Computed values

Formula	Space group	Case	Method	Remark	Result
uncovered (0001) face of ruthenium	-	surface Ru atom (bonded to 9 Ru, and to Cl and Sn of the adsorbate; level with the adsorbate-free surface's top heavy atom) beside reacted SnCl4 (split into Sn (on Ru) and 4 × Cl (on Ru)), surface coverage 0.99 nm⁻²	r2SCAN ΔSCF on r2SCAN+rVV10 geometries	its lab check passed, but had no case like this; other products may be lower	core-level Ru 3d5/2 binding energy (from the Fermi level, calibrated to one measured line) 279.69 eV; core-level Ru 3d5/2 binding-energy shift (relative to the substrate's own line) -0.30 eV; initial-state part of the Ru 3d5/2 shift (relative to the substrate's own line) -0.23 eV; final-state (screening) part of the Ru 3d5/2 shift (relative to the substrate's own line) -0.07 eV
gaseous Mn(allyl)2	-	name: bis(allyl)manganese	ωB97X-D3(BJ)	a ground state's spin is unsure	shortest Mn-C distance (center to ligand) 2.002 Å; longest Mn-C distance (center to ligand) 2.160 Å; allyl-Mn-allyl angle 168 degrees
organosilicate glass (SiCOH) with two methyl groups to three Si (modelled as Si27C18O45H54)	-	reaction Si-CH3 + HF → Si-F + CH4 of one molecule with one Si-CH3 bond, at one 1.83 Å bond picked as typical, with the attacked Si bonded to 3 O and 1 C, and the leaving C to 3 H and 1 Si at angles of 108°, 111° and 113° to the bond, at the transition state	r2SCAN+rVV10	the glass is a bond-switching model	Bader charge of the attacked Si 3.21 e; Bader charge of the leaving C -0.75 e; Bader charge of the molecule's F -0.80 e; Bader charge of the transferred H 0.48 e
a-InGaO (In:Ga = 1:5)	-	Ga atom (neighbours O at 1.93, 1.94, 1.97, 1.97 and 1.98 Å; nearest metal Ga at 2.84 Å; 2.22 Å from the defect) at interstitial H (charge 0; as unbonded H; nearest metals Ga at 2.2 Å, Ga at 2.9 Å, Ga at 3.0 Å, Ga at 3.1 Å and Ga at 3.1 Å)	r2SCAN meta-GGA	a learned potential made the glass; this form is never the stable one in HSE06	net s spin on the atom (in its PAW sphere) -0.006 electrons; net p spin on the atom (in its PAW sphere) 0.002 electrons; net d spin on the atom (in its PAW sphere) 0.012 electrons
gaseous Zn(SMe)2⁺	-	doublet, cation of: bis(methanethiolato)zinc	ωB97X-D3(BJ)	-	zero-point energy 2.115 eV
the gas-phase reaction Hf(CH3O)(MeCp)2(CH3) → Hf(CH3O)(MeCp)(CH3) + MeCp	-	-	RPBE//PBE0-D3(BJ)	not checked against measurements	reaction enthalpy at 298 K 281.6 kJ/mol
five-coordinate site of ScF3(100)	-	reaction Sc* + F* + Al(CH3)3(g) → Sc(CH3)* + AlF(CH3)2(g) at a top Sc atom (originally bonded to 5 F), 1.62 nm^2 surface supercell	RPBE//r2SCAN+rVV10	not checked against measurements; a state may be metastable	reaction energy of the ligand's uptake 1.34 eV
clean (110) facet of W	-	reaction [C5H13O2Si]* + Mo(CO)6 → [C5H13O2Si]Mo(CO)5* + CO at a full inhibitor layer of trimethoxy(propyl)silane (bound by Si(nPr)(OMe)3 → SiC5H13O2* + CH2O* + ½ H2; 2.0 per nm²), simulation cell cross-section 1.48 nm²	r2SCAN+rVV10	an unconfirmed saddle	Bader charge of the reacting O atom at the transition state -1.40 e; Bader charge of the reacting Mo atom at the transition state 1.41 e; Bader charge of the reacting C atom at the transition state 1.18 e
gaseous CF3CH2I	-	name: 1,1,1-trifluoro-2-iodoethane	ωB97M-V without VV10//ωB97X-D3(BJ)	not checked against measurements	mean static electronic polarizability 9.20 Å³
low quartz (SiO2)	-	defect pair of an oxygen self-interstitial and arsenic replacing silicon, charge 0, spin 1/2, about C1 symmetry, nucleus: Si with 4 O at 1.61 to 1.62 Å, 2.98 Å from the atom with the most spin	DD-PBE0 on HSE06 geometries	the isotropic part lacks core polarization	isotropic ²⁹Si hyperfine coupling a 6.23 MHz; axial ²⁹Si hyperfine coupling b (A∥ = a + 2b) -0.46 MHz
atomic C on the Si-terminated C54-TiSi2(111) surface	-	axes a < b < c, 1.5 C atoms/nm², most stable site	r2SCAN+rVV10 on rescaled rev-vdW-DF2 geometries	the same calculation in rev-vdW-DF2 missed its lab check on pure metals; the clean surface is partly reconstructed; a host atom moved far off its site	adsorption energy (C taken from gaseous CH4 minus 2 H2, negative if exothermic) 1.78 eV
BHF2(ads) on Mo(110)	-	-	optB88-vdW//rev-vdW-DF2	the same calculation in rev-vdW-DF2 missed its lab check on binding energies	harmonic free energy of adsorption at 10 Pa (200 °C) 0.11 eV; harmonic free energy of adsorption at 10 Pa (300 °C) 0.36 eV; harmonic free energy of adsorption at 10 Pa (400 °C) 0.62 eV
RuOCl⁺ → RuCl⁺ + O (gas phase)	-	-	ωB97M-V//ωB97X-D3(BJ)	not checked against measurements	dissociation energy at 0 K 3.64 eV
monoclinic HfO2	P21/c, monoclinic	defect pair of silicon replacing hafnium and calcium replacing hafnium, charge -2, C1 symmetry, local vibrational mode: the 2nd highest of 2	r2SCAN meta-GGA	the structure may be metastable in r2SCAN	share of the mode's kinetic energy (on an O 1.67 Å from the defect's Si, the higher in share of 2 such) 0.35; share of the mode's kinetic energy (on an O 1.67 Å from the defect's Si, the lower in share of 2 such) 0.31; share of the mode's kinetic energy (on the defect's Si) 0.22
amorphous In-Ga oxide (In:Ga = 1:1)	-	O atom (neighbours Ga at 1.84 Å (which has 3 O), Ga at 1.88 Å (4 O), In at 2.10 Å (5 O); 3.09 Å from the defect) at an O vacancy (charge +1; the missing O was bonded to 3 Ga; nearest metals Ga at 1.8 Å, Ga at 2.5 Å, Ga at 2.7 Å, In at 3.0 Å and Ga at 3.3 Å)	r2SCAN meta-GGA	a learned potential made the glass; it may ionize in a larger cell; this form is never the stable one in HSE06	net s spin on the atom (in its PAW sphere) 0.009 electrons; net p spin on the atom (in its PAW sphere) 0.032 electrons
cubic SrTiO3	-	cobalt interstitial	DD-RSH-CAM	-	distance from the Co atom to its nearest neighbour, O (charge +5) 1.79 Å; distance from the Co atom to its nearest neighbour, O (charge +3) 1.79 Å; distance from the Co atom to its nearest neighbour, O (charge +2) 1.92 Å; distance from the Co atom to its nearest neighbour, O (charge +1) 1.97 Å